Calculated properties

r2SCAN+rVV10//rev-vdW-DF2 predicts that the reaction cyclo[CH2CH2CHCHCH]* → CpH* + H* on Ni/Si-terminated NiSi(010) (axes b < a < c) (remark: the same calculation in rev-vdW-DF2 missed its lab check) has an E<sub>a</sub> from the adsorbed reactant of 0.34 eV.
RPBE//rev-vdW-DF2 gives the reaction Ti(N(CH3)2)* → Ti* + N(CH3)2* on Si-terminated TiSi(210) (axes b < c < a) an E<sub>a</sub> from the adsorbed reactant of 1.04 eV.
r2SCAN+rVV10//rev-vdW-DF2 predicts that the reaction Sc(MeCp)* → Sc(cyclo[C(CH2)CHCHCHCH])* + H* on Al/Sc-terminated Al3Sc(111) (remark: the same calculation in rev-vdW-DF2 missed its lab check; the barrier may be too low, as DFT didn't follow the whole path) has an E<sub>a</sub> from the adsorbed reactant of 1.09 eV.
RPBE//rev-vdW-DF2 gives the reaction Ta(CH3C(CH2)(CH3)N)* → Ta* + CH3C(CH2)(CH3)N* on Al-terminated Al3Ta(110) (remark: the surface itself rearranges) an E<sub>a</sub> from the adsorbed reactant of 2.18 eV.
optB88-vdW//rev-vdW-DF2 predicts that the reaction cyclo[C(CH2CH3)(SiCl2)CHCHCHCH]* → (EtCp)* + SiCl2* on Si-terminated CoSi2(111) (remark: the same calculation in rev-vdW-DF2 missed its lab check) has an E<sub>a</sub> from the adsorbed reactant of 0.67 eV.
RPBE//rev-vdW-DF2 predicts that the reaction PhMe* → cyclo[C(CH2)CHCHCHCHCH]* + H* on Mo(110) has an E<sub>a</sub> from the adsorbed reactant of 0.33 eV and a transition-state energy relative to the gas-phase reactant of -0.48 eV.
optB88-vdW//rev-vdW-DF2 predicts that AlHCl<sub>2</sub>(a) → AlHCl(a) + Cl(a) on CoAl(110)-Al/Co (remark: the same calculation in rev-vdW-DF2 missed its lab check) has an E<sub>a</sub> from the adsorbed reactant of 0.16 eV and a transition-state energy relative to the gas-phase reactant of -2.51 eV.
rev-vdW-DF2 gives the reaction cyclo[C(CH2CH3)CH2CH2CH2CH]* → cyclo[C(CH2CH3)CH2CH2CHCH]* + H* on Ir(211) (remark: this method missed its lab check) an E<sub>a</sub> from the adsorbed reactant of 0.26 eV and a transition-state energy relative to the gas-phase reactant of -2.09 eV.
optB88-vdW//rev-vdW-DF2 predicts that the reaction H2O* → OH* + H* on Sc/Si-terminated ScSi(010) (axes c < a < b) (remark: the same calculation in rev-vdW-DF2 missed its lab check) has an E<sub>a</sub> from the adsorbed reactant of 0.51 eV and a transition-state energy relative to the gas-phase reactant of -0.36 eV.
optB88-vdW//rev-vdW-DF2 predicts that the reaction CHCO* → CH* + CO* on W(110) (remark: the same calculation in rev-vdW-DF2 missed its lab check) has an E<sub>a</sub> from the adsorbed reactant of 0.79 eV.
optB88-vdW//rev-vdW-DF2 gives the reaction Ti(C2H5)CpCl2* → Ti(C2H4)CpCl2* + H* on Al-terminated γ-TiAl(110) (remark: the same calculation in rev-vdW-DF2 missed its lab check; the barrier may be too low, as DFT didn't follow the whole path; the barrier may be far too high, as the path may not begin at the reactant's lowest pose) an E<sub>a</sub> from the adsorbed reactant of 0.99 eV.
rev-vdW-DF2 gives the decomposition SiHI<sub>2</sub>* → SiI<sub>2</sub>* + H* over Ni-terminated δ-Ni<sub>2</sub>Si(100), indexed with b < a < c (remark: this method missed its lab check) an E<sub>a</sub> from the adsorbed reactant of 0.39 eV.